| compound | case | functional | remark | result |
|---|---|---|---|---|
| clean (110) facet of W | reaction C3H7Si* → C3H7* + Si* at a full inhibitor layer of trichloro(propyl)silane (bound by Si(nPr)Cl3 → SiC3H7* + 3 Cl*; 1.3 per nm²), 1.48 nm² cell | optB88-vdW//r2SCAN+rVV10 | r2SCAN+rVV10 missed its lab check on layers' densities and losses | activation energy Ea 1.57 eV |
| unpassivated Pt(111) surface | reaction MoO2Cl* → MoO2* + Cl* (further dissociation; following MoO2Cl2 → MoO2Cl* + Cl*; the grafted Mo is bonded to three Pt of the surface), 1.07 nm² cell | RPBE//r2SCAN+rVV10 | not checked against measurements; its electronic state is in doubt | barrier height 0.71 eV; barrier for the reverse reaction 0.04 eV |
| amorphous HfO2 with 6.7 OH per nm² | reaction Si(nBu)(OH)3 → Si(nBu)(OH)2* + OH* (Si(nBu)(OH)3 = butyltrihydroxysilane), 1.19 nm² cell | r2SCAN+rVV10 | this method missed its lab check on barriers; one patch of a glass that a learned potential made; other bonds change too | Ea from the adsorbed state 0.79 eV; apparent barrier (transition state vs. separated reactants) -1.18 eV |
| (110) surface of silicon with every outermost atom terminated by a single hydrogen atom | etch step (*Si)(*SiH)2SiF + H2O(g) → (*Si)(*SiH)SiF(OH) + *SiH2 (H2O breaking the Si-Si chain bond), 1.25 nm² cell | r2SCAN+rVV10 | this method missed its lab check on barriers | energy barrier from the adsorbed reactants to the transition state 1.82 eV; E(TS) − E(separated reactants) 1.59 eV; reverse activation barrier 1.63 eV |
| (3 NH2 + 1 NH3) per 4 top Al atoms on AlN(0001) | reaction Ru(tmm)(CO)3 → Ru(tmm)(CO)2* + CO (Ru(tmm)(CO)3 = tricarbonyl(trimethylenemethane)ruthenium), 1.00 nm² cell | optB88-vdW//r2SCAN+rVV10 | r2SCAN+rVV10 missed its lab check on barriers; the polar slab has an unscreened field; the saddle may be that of another motion | Ea from the adsorbed state 1.66 eV; apparent barrier (transition state vs. separated reactants) 1.03 eV |
| β-Si3N4(0001) with 6.0 NH2 and 6.0 NH per nm² | etch step (*N)2(*NH)SiF + H2O(g) → (*N)2SiF(OH)···*NH2 (H2O adding across the Si-N back bond (to *NH); biaxially strained by -4%), 1.38 nm² cell | RPBE//r2SCAN+rVV10 | r2SCAN+rVV10 missed its lab check on barriers | energy barrier from the adsorbed reactants to the transition state 2.37 eV; E(TS) − E(separated reactants) 2.22 eV; reverse activation barrier 0.82 eV |
| bare GaN(10-10) with an in-plane strain of +3.0% | reaction NH3(g) → NH2* + H* (dissociative adsorption; NH2 goes to the Ga atom and H to the N atom) at two bonded surface atoms (bare Ga and bare N), 1.40 nm² cell | r2SCAN+rVV10 | this method missed its lab check on barriers | activation barrier from the adsorbed state 0.77 eV; apparent activation energy (TS relative to the separated reactants) -0.80 eV; barrier for the reverse reaction 1.14 eV |
| Ge(100)-(2×1), with one H on each dimer atom | etch step (*Ge)2(*GeH)GeH + HF(g) → (*Ge)2(*GeH)GeF + H2(g) (HF replacing H), 1.28 nm² cell | HSE06-D3(BJ)//r2SCAN+rVV10 with a CCSD(T) cluster correction | r2SCAN+rVV10 missed its lab check on barriers | energy barrier from the adsorbed reactants to the transition state 1.80 eV; E(TS) − E(separated reactants) 1.64 eV; E(TS) − E(adsorbed products) 1.93 eV |
| Cu2O(100) with a bridging OH density of 5.6 nm⁻², as a model of the native oxide on Cu | reaction Ru(EtCp)2 → C14H17Ru* + H* (by C-H scission, and then H2O leaves to the gas, taking the surface's OH with it; Ru(EtCp)2 = bis(ethylcyclopentadienyl)ruthenium), 1.43 nm² cell | HSE06-D3(BJ)//r2SCAN+rVV10 | r2SCAN+rVV10 missed its lab check on barriers | Ea from the adsorbed state 1.69 eV; apparent barrier (transition state vs. separated reactants) 0.45 eV |
| otherwise clean Si(001)-(2×1) with a Ge top layer | reaction SiH2* → Si* + H2(g) (elimination from an adsorbed fragment; the group's H leaves with one of its own H atoms) bridging neighbouring atoms of two dimers in one row (Ge and Ge), 2.36 nm² cell | r2SCAN+rVV10 | not checked against measurements; the reference surface relaxed to a lower form | barrier height 1.96 eV; reverse activation barrier measured from the adsorbed final state 0.88 eV |
| amorphous MoO3 surface bearing 4.1 OH groups per square nanometer, a model of the native oxide on Mo metal | reaction Hf(NO3)4 → Hf(NO3)3* + NO3*, 1.46 nm² cell | ωB97M-V//r2SCAN+rVV10 | r2SCAN+rVV10 missed its lab check on barriers; a higher saddle may lie on the way; an unconfirmed saddle; one patch of a glass that a learned potential made | Ea from the adsorbed state 1.46 eV; apparent barrier (transition state vs. separated reactants) 0.35 eV |
| methylated a-SiO2 (SiOCH model) with 2.8 Si-CH3 and 1.4 OH per nm² | reaction O-H* + Ru(PhEt)(Et-chd) → O-Ru(PhEt)(Et-chd·H)* (Ru(PhEt)(Et-chd) = (1-ethyl-1,4-cyclohexadiene)(ethylbenzene)ruthenium) at a full inhibitor layer of (dimethylamino)trimethylsilane (bound by SiMe3(NMe2) + H* → SiC3H9* + C2H7N; 0.7 per nm²), 1.45 nm² cell | r2SCAN+rVV10 | not checked against measurements; a spectator ligand has slipped on or left its metal; crowded by its periodic images; one patch of a glass that a learned potential made; the slab may have a lower form | Ea from the adsorbed state 2.14 eV |
| amorphous Al2O3 with 7.2 OH/nm² | reaction benzaldehyde → benzaldehyde* (bound by its C and its O), 1.11 nm² cell | r2SCAN+rVV10 | this method missed its lab check on barriers; one patch of a glass that a learned potential made; the slab has a lower form | Ea from the adsorbed state 0.91 eV; apparent barrier (transition state vs. separated reactants) -0.30 eV |
| clean (110) facet of Mo | reaction Ru(EtCp)(dmpd) → Ru(EtCp)* + dmpd* (Ru(EtCp)(dmpd) = (2,4-dimethylpentadienyl)(ethylcyclopentadienyl)ruthenium), 1.12 nm² cell | r2SCAN+rVV10 | this method missed its lab check on barriers; a higher saddle may lie on the way; crowded by its periodic images; the adsorbed molecule has a nearly broken bond | Ea from the adsorbed state 0.89 eV |
| CoCl2(10-14) | ligand transfer Cl* + HCOOH → HCOO* + HCl, which hands HCOO to a top Co atom (originally bonded to 5 Cl), 1.49 nm² cell | HSE06-D3(BJ)//r2SCAN+rVV10 | r2SCAN+rVV10 missed its lab check on barriers | intrinsic activation energy (relative to the adsorbed reactant) 1.07 eV; energy of the transition state relative to the isolated reactants 0.25 eV; reverse reaction barrier with the products still adsorbed 0.06 eV; Ea,overall (largest rise from any state to a later one, incl. desorption) 1.29 eV |
| pristine TiN(100) | reaction WF6 → WF5* + F*, 1.16 nm² cell | optB88-vdW//r2SCAN+rVV10 | r2SCAN+rVV10 missed its lab check on barriers; the path was followed in a higher electronic state | Ea from the adsorbed state 0.54 eV; apparent barrier (transition state vs. separated reactants) -2.65 eV |